Simulation summary

monoclinic Ti2HfS3Se3 (Cm) | HSE06+D3 | volume per atom 22 Å3/atom
orthorhombic Mo5V (Cmmm), (1 0 0) slab, slab thickness = 4.4 Å | PBEsol | work function Φ 4.5 eV
rhombohedral Zn2CuBa (R-3m) | PET-OMAD-S (machine-learned potential) | volume per atom 23 Å3/atom
A15 RhCr3, Zr at the Cr position (ZrCr), on 1 of 24 sublattice sites | r2SCAN (remark: doubtful) | density of states within about 0.4 eV of the Fermi energy 0.916 states/eV per atom | spin polarization near the Fermi level 3.34 % | net spin magnetic moment per cell 3.593 μ_B | maximum local spin moment 2.977 μ_B
Hf4AuGaN2 (P-6m2), (11-20) surface, 8.0 Å film | HSE06 (remark: doubtful: it includes the strain energy of another functional's geometry) | surface energy 2.0 J/m²
trigonal Mo3TaS7Te (P3m1), neutral Mo vacancy (VMo) (site 1 of 3), 36-site supercell | r²SCAN+rVV10 | average outward relaxation of the first-neighbor shell around the defect 0.017 Å | max. displacement of host atoms 0.178 Å
tetragonal AlRh2Mg (P4/mmm), (1 1 0) slab, slab thickness = 10.6 Å | PBEsol | theoretical band gap 0.0 eV
tetragonal Cu4La2GeSb3 (P-4m2) | HSE06 | density of states within about 0.4 eV of the Fermi energy 0.142 states/eV per atom
NbRh (Pmma), (100) surface, 6.8 Å film | r2SCAN | density of states within about 0.2 eV of the Fermi energy 1.116 states/eV per atom
triclinic ScK3H5F (P1) | PBEsol | volume per atom 18 Å3/atom
monoclinic Au2NaK3Sb2 (Pm), Cd at the Au position (CdAu), on 1 of 8 sublattice sites | rev-vdW-DF2 (remark: doubtful: it includes the strain energy of another functional's geometry) | substitution energy 0.7 eV
tetragonal InAu4 (I4/m) | PET-OMat-S (machine-learned potential) | formation enthalpy -0.1 eV atom⁻¹
tetragonal Pd9WMg2 (P4/mmm), neutral W-on-Mg antisite (WMg), 48-site supercell | PBEsol | density of states within about 0.4 eV of the Fermi energy 0.536 states/eV per atom
rhombohedral TiTa4C5 (R-3m), Hf at the Ta position (HfTa) (site 2 of 2), on 1 of 16 sublattice sites | r2SCAN | substitution energy -0.9 eV
Ba2ZrTiO6 (P4mm), Fe substituting for Ti, 1 in 4 | r2SCAN | a 5.734 Å | c-axis length 4.220 Å | average distance from the dopant site to its 5 nearest neighbors 1.905 Å | atomic volume change ΔΩ/Ω_0 -0.574 %
tetragonal Nb7BaO9 (P4/mmm), Zr at the Nb position (ZrNb) (site 3 of 3), on 1 of 14 sublattice sites | r2SCAN | substitution energy -0.9 eV
Hf2PtS3Se3 (Cm), sheet, 2 layers | optB88-vdW (remark: doubtful) | average electron effective mass 0.35 m₀
tetragonal CoRu2Sc3 (P4/mmm), (1 1 0) slab, slab thickness = 8.9 Å | HSE06 | work function Φ 3.9 eV
rhombohedral PtCo2Ir (R-3m), (10-10) slab, slab thickness = 7.6 Å | PBEsol | work function Φ 5.1 eV
tetragonal Ir2BaAs2 (I4/mmm), (1 0 0) slab, slab thickness = 4.0 Å | PBEsol | density of states within about 0.2 eV of the Fermi energy 0.915 states/eV per atom
hexagonal Al3NiNb2 (P63/mmc), neutral Al vacancy (VAl), 36-site supercell | r2SCAN | density of states within about 0.4 eV of the Fermi energy 0.578 states/eV per atom
BeCuS2 (P-4m2) | RPA@r²SCAN (remark: doubtful: the cell and its end members may not have kept one structure) | ΔH_mix relative to BeS (F-43m) and CuS (F-43m) 59.88 meV/atom
monoclinic CaTe3O8 (C2/c), Se at the O position (SeO) (site 2 of 4), on 1 of 16 sublattice sites | PBEsol | substitution energy 3.5 eV
SrBi2Al2O7 (R32), Si substituting for Bi, 1 in 8 | optB88-vdW (remark: doubtful: it includes the strain energy of another functional's geometry) | substitution energy -2.6 eV